Calculated properties

r2SCAN meta-GGA gives the recoil ejection of SiH from the surface of clean Si(100)-p(2×2) buckled-dimer surface after addition of 6.8 H atoms per nm² (kick along the outward normal to the group SiH as a whole, which has 3 Si-Si bonds to the surface and whose Si lies 1.40 Å below the highest atom, 1.18 nm² cell at 0 K) (remark: on a coarse k-mesh that may miss the band edges) a calculated slab E_g before the momentum kick of 1.72 eV.

r2SCAN meta-GGA predicts that the recoil ejection of AlF from the surface of rearranged form of amorphous Al2O3 with F, then modified (O replaced by 2 F: 1.8 per nm²) (kick along the outward normal to the group AlF as a whole, which has 1 Al-O and 3 Al-F bonds to the surface and whose Al lies 1.46 Å below the highest atom, 1.11 nm² cell at 0 K) (remark: a learned potential made the glass; on a coarse k-mesh that may miss the band edges) has a calculated slab E_g before the momentum kick of 4.84 eV.